- (101)-oriented Hf₄FeSi surface [P4/mcc, tetragonal], d_slab = 4.1 Å: DFT-HSE06 (remark: doubtful: it includes the strain energy of another functional's geometry) surface energy σ 2.01 J m⁻²
- Ba3SiCl2 [Immm], (100) surface, 4.7 Å film: HSEsol (remark: doubtful: it includes the strain energy of another functional's geometry) surface energy σ 0.47 J m⁻²
- (001)-oriented TiTa surface [P4/nmm, tetragonal], d_slab = 12.9 Å: DFT-HSE06 (remark: doubtful: it includes the strain energy of another functional's geometry) surface energy σ 1.51 J m⁻²
- Ru4NiAl5 [P4/mmm], (101) surface, 11.7 Å film: DFT-r2SCAN surface energy σ 2.74 J m⁻²
- (110)-oriented CaScZnGa surface [F4̄3m, cubic], d_slab = 4.9 Å: r2SCAN+SOC (remark: doubtful: it includes the strain energy of another functional's geometry) surface energy σ 0.73 J m⁻²
- (110)-oriented FeCoPt₄Ni₄ surface [P4mm, tetragonal], d_slab = 5.6 Å: HISS (remark: doubtful: it includes the strain energy of another functional's geometry) surface energy σ 1.79 J m⁻²
- MgCo4Ge6 [I-42m], (001) surface, 8.6 Å film: DFT-PBEsol surface energy σ 1.59 J m⁻²
- (112̄0)-oriented UPt surface [R3̄m, rhombohedral], d_slab = 4.3 Å: DFT (LDA) surface energy σ 2.15 J m⁻²
- (110)-oriented GaNbO₄ surface [I4₁md, tetragonal], d_slab = 4.6 Å: DFT-HSE06 surface energy σ 0.75 J m⁻²
- (110)-oriented ScCoCuIn surface [F4̄3m, cubic], d_slab = 6.6 Å: DFT-PBEsol surface energy σ 1.47 J m⁻²
- MgCuInTe3 [Cm], (010) surface, 8.9 Å film: DFT-HSE06 surface energy σ 0.30 J m⁻²
- (010)-oriented Hf₆In₅Sb surface [Cmmm, orthorhombic], d_slab = 6.6 Å: PET-OMat-S (machine-learned potential) surface energy σ 1.16 J m⁻²
- (112̄0)-oriented Mg₂InN surface [R3̄m, rhombohedral], d_slab = 4.8 Å: PET-OMat-S (machine-learned potential) surface energy σ 1.14 J m⁻²
- (101̄0)-oriented Cs₅CuSb₂ surface [R3̄m, rhombohedral], d_slab = 9.2 Å: DFT-r2SCAN surface energy σ 0.27 J m⁻²
- (010)-oriented Cd₃SSe₂ surface [Cc, monoclinic], d_slab = 19.1 Å: DFT-PBEsol surface energy σ 0.38 J m⁻²
- MnNi3 [P63/mmc], (0001) surface, 8.1 Å film: PET-OMat-S (machine-learned potential) surface energy σ 1.98 J m⁻²
- Ti2NbGe2 [P4/mbm], (100) surface, 13.6 Å film: DFT-PBEsol surface energy σ 2.51 J m⁻²
- (010)-oriented Cs₂In₂As₂O surface [C2/m, monoclinic], d_slab = 4.3 Å: DFT-r2SCAN surface energy σ 0.42 J m⁻²
- (110)-oriented Fe₈Co surface [I4/mmm, tetragonal], d_slab = 11.9 Å: MEAM (force field) surface energy σ 2.37 J m⁻²
- (112̄0)-oriented Nb₂Ru surface [P3̄m1, trigonal], d_slab = 6.7 Å: vdW-DF2 (remark: doubtful: it includes the strain energy of another functional's geometry) surface energy σ 1.99 J m⁻²
- (100)-oriented WRh₂Cu surface [I4/mmm, tetragonal], d_slab = 3.9 Å: PET-OMAD-S (machine-learned potential) surface energy σ 2.45 J m⁻²
- (110)-oriented Zr₈Au surface [I4/mmm, tetragonal], d_slab = 13.5 Å: DFT-r2SCAN surface energy σ 1.76 J m⁻²
- Ir2Ni [I4/mmm], (001) surface, 10.8 Å film: vdW-DF3-opt1 (remark: doubtful: it includes the strain energy of another functional's geometry) surface energy σ 3.48 J m⁻²
- (001)-oriented Ag₈In surface [I4/mmm, tetragonal], d_slab = 6.2 Å: DFT-PBEsol surface energy σ 1.05 J m⁻²